Compound & Symmetry & Case & Theory & Remark & Result & experimental value \\
\hline
8H-ZnS & P63mc & (11-20) surface & band alignment in G0W0 (on r2SCAN's bands) & - & ionization energy (G0W0) 7.35 eV; E$_{vac}$ − E$_{CBM}$ (G_0W_0) 3.61 eV & ZnS (phase not stated): ionisation energy 7.5 eV (photothreshold), electron affinity 3.82 eV (300 K) \\
chalcopyrite BeGeAs$_2$ (110) surface & - & - & band alignment in G0W0 (on r2SCAN's bands) & - & ionization energy (G0W0) 5.86 eV; depth of the G0W0 conduction band minimum below the vacuum level at the most stable surface 4.41 eV & - \\
CuAu-type In$_{0.5}$Ga$_{0.5}$As (100) surface & - & - & band alignment in G0W0 (on r2SCAN's bands) & - & ionization energy (G0W0) 5.57 eV; E$_{vac}$ − E$_{CBM}$ (G_0W_0) 4.87 eV & - \\
AlSiCN (11$\bar{2}$0) surface & P3m1 & - & band alignment in G0W0 (on r2SCAN's bands) & - & ionization energy (G0W0) 6.80 eV; depth of the G0W0 conduction band minimum below the vacuum level at the most stable surface 1.88 eV & - \\
ordered Mg$_{0.8}$Cd$_{0.2}$Te (10$\bar{1}$0) surface & P3m1 & - & band alignment in G0W0 (on r2SCAN's bands) & - & ionization energy (G0W0) 6.78 eV; E$_{vac}$ − E$_{CBM}$ (G_0W_0) 3.78 eV; G₀W₀ band-edge margin for HER at pH 7 0.24 eV; hole driving force for water oxidation (G0W0, pH 7) 1.53 eV; limiting driving force for water splitting at pH 7 on the most stable surface (G0W0) 0.24 eV & - \\
B6P & R-3m & (10-11) surface & band alignment in G0W0 (on r2SCAN's bands) & about 0.6 eV less on a face of like energy & ionization energy (G0W0) 7.51 eV; depth of the G0W0 conduction band minimum below the vacuum level at the most stable surface 4.15 eV & - \\
SnSe$_2$ (110) surface & I$\bar{4}$2d & atoms: as cut & band alignment in G0W0 (on r2SCAN's bands) & - & ionization energy (G0W0) 6.89 eV; E$_{vac}$ − E$_{CBM}$ (G_0W_0) 4.64 eV & SnSe2 (P-3m1): electron affinity 5.18 eV (n-type) \\
ordered Sc$_{0.25}$Al$_{0.75}$N (10$\bar{1}$) surface & Cm & - & band alignment in G0W0 (on r2SCAN's bands) & from the mean of two faces 1.8 eV apart & ionization energy (G0W0) 6.56 eV; E$_{vac}$ − E$_{CBM}$ (G_0W_0) 1.11 eV & - \\
LiTl$_3$O$_2$ (001) surface & C2/m & against: GaAs & band alignment in G0W0 (on r2SCAN's bands) & the crystal distorts in a learned potential & ionization energy (G0W0) 5.03 eV; E$_{vac}$ − E$_{CBM}$ (G_0W_0) 3.39 eV; G₀W₀ CBO vs. GaAs at the lowest-energy facet 0.77 eV; E$_v$(GaAs) − E$_v$ (G0W0, lowest-energy facet) -0.71 eV; G0W0 barrier min(Φ$_e$, Φ$_h$) for injection from GaAs -0.71 eV & - \\
SrSb$_2$F$_{12}$ (001) surface & P$\bar{4}$m2 & - & band alignment in G0W0 (on r2SCAN's bands) & - & ionization energy (G0W0) 13.89 eV; E$_{vac}$ − E$_{CBM}$ (G_0W_0) 3.41 eV & - \\
ordered Mg$_{0.5}$Hg$_{0.5}$SiP$_2$ (110) surface & I$\bar{4}$ & - & band alignment in G0W0 (on r2SCAN's bands) & from the mean of two faces 0.4 eV apart & ionization energy (G0W0) 6.31 eV; depth of the G0W0 conduction band minimum below the vacuum level at the most stable surface 4.00 eV & - \\
SmInO3 & Pnma & (121) surface & band alignment in G0W0 (on r2SCAN's bands) & about 0.6 eV less on a face of like energy; 4f levels left out & ionization energy (G0W0) 7.84 eV; E$_{vac}$ − E$_{CBM}$ (G_0W_0) 3.08 eV; G0W0 hole injection barrier from rutile TiO$_2$ -0.34 eV; minimum band offset relative to rutile TiO$_2$ (G0W0) -0.34 eV & - \\